Calculated properties

r2SCAN+rVV10//rev-vdW-DF2 run on cyclo[C(CH₂CH₃)(O)CCCHCH](ads) + O(ads) → cyclo[C(CH₂CH₃)(O)CCCCH](ads) + OH(ads) on Ru(101̄5) (remark: not checked against measurements) finished: reaction energy relative to isolated adsorbed species, without coadsorbate interactions = 0.42 eV
r2SCAN+rVV10 run on dimerized Si(100)-(2×1) surface saturated with one H atom per dimer atom, reaction Si-H* + SiH2I2 → Si-SiH2I* + HI, 1.18 nm² cell (remark: not checked against measurements; other bonds change too) finished: reaction energy with the products still adsorbed, referenced to the separated reactants = 0.23 eV, overall reaction energy, separated reactants to separated products = 0.44 eV, desorption energy of the gaseous by-product = 0.21 eV
rev-vdW-DF2 run on the reaction SiH3OC(CH3)(CHC(CH3)(O))* → acac* + SiH3* on Ni(111), acac: acetylacetonate (remark: not checked against measurements; a lower, chelated state may have been missed) finished: reaction energy relative to isolated adsorbed species, without coadsorbate interactions = -1.78 eV
optB88-vdW//r2SCAN+rVV10 run on bare (110) face of molybdenum, reaction GaMe3 → C3H8Ga* + H* (by C-H scission; GaMe3 = trimethylgallium), 1.12 nm² cell (remark: not checked against measurements) finished: reaction energy with the products still adsorbed, referenced to the separated reactants = -1.96 eV
rev-vdW-DF2//r2SCAN+rVV10 run on non-crystalline SiO₂ with 4.1 surface OH groups per square nanometer, reaction OH* + tBuCOOH → O2CtBu* + H2O (tBuCOOH = pivalic acid), 1.45 nm² cell (remark: not checked against measurements; one patch of a glass that a learned potential made; the slab has a lower form) finished: reaction energy with the products still adsorbed, referenced to the separated reactants = -0.36 eV, overall reaction energy, separated reactants to separated products = -0.07 eV, desorption energy of the gaseous by-product = 0.28 eV
RPBE//rev-vdW-DF2 run on formation of 2 NH₂* from N₂H₄* on Rh(111) at a precoverage of 7.9 NH nm⁻², 1.01 nm² cell (remark: not checked against measurements; the layer rearranges into a higher form than its reference, and a lower one may exist) finished: reaction energy relative to isolated adsorbed species, without coadsorbate interactions = 0.14 eV
r2SCAN on r2SCAN+rVV10 geometries run on porous organosilicate glass (SiCOH) with two methyl groups to three Si (modelled as Si27C18O45H54), reaction Si-CH3 + HF → Si-F + CH4 of one molecule with one Si-CH3 bond, at one 1.84 Å bond picked as typical, with the attacked Si bonded to 3 O and 1 C, and the leaving C to 3 H and 1 Si at angles of 111°, 111° and 111° to the bond (remark: the same calculation in r2SCAN+rVV10 missed its lab check on reaction energies; the glass is a bond-switching model) finished: E(reacted glass) + E(gas-phase by-product) − E(pristine glass) − E(gas-phase reactant) = -1.59 eV
optB88-vdW//rev-vdW-DF2 run on dissociation of adsorbed Ir(acac)3 into adsorbed Ir(CH₃C(O)CC(CH₃)O)(acac)2 and adsorbed H on Ir(211), acac: acetylacetonate (remark: this method puts whole depositions too far uphill) finished: reaction energy relative to isolated adsorbed species, without coadsorbate interactions = -1.47 eV
r2SCAN+rVV10//rev-vdW-DF2 run on the reaction SiBr2I2* → SiBrI2* + Br* on Si-terminated TaSi2(10-12) (remark: not checked against measurements) finished: reaction energy relative to isolated adsorbed species, without coadsorbate interactions = -1.55 eV
optB88-vdW//rev-vdW-DF2 run on C₂H₄* + O* -> CH₂CH* + OH* on Co (0001) (remark: not checked against measurements) finished: reaction energy relative to isolated adsorbed species, without coadsorbate interactions = 0.37 eV
r2SCAN+rVV10 run on clean TiN(100) surface, reaction [C4H12NSi]* + Zr(NMe2)4 → NMe2* + [C4H12NSi]Zr(NMe2)3* (Zr(NMe2)4 = tetrakis(dimethylamido)zirconium) at a full inhibitor layer of bis(dimethylamino)dimethylsilane (bound by SiMe2(NMe2)2 → SiC4H12N* + C2H6N*; 1.1 per nm²), 1.78 nm² cell (remark: not checked against measurements; other bonds change too) finished: reaction energy with the products still adsorbed, referenced to the separated reactants = 0.74 eV
optB88-vdW//r2SCAN+rVV10 run on bare (111) face of copper, reaction MoO2Br2 → MoO2Br* + Br*, 0.88 nm² cell (remark: not checked against measurements) finished: reaction energy with the products still adsorbed, referenced to the separated reactants = -1.54 eV
RPBE//rev-vdW-DF2 run on dissociation of adsorbed AlHCl₂ into adsorbed AlCl₂ and H on W(110) (remark: this method puts whole depositions too far uphill; a pose with a barely broken bond is lower) finished: reaction energy relative to isolated adsorbed species, without coadsorbate interactions = 0.28 eV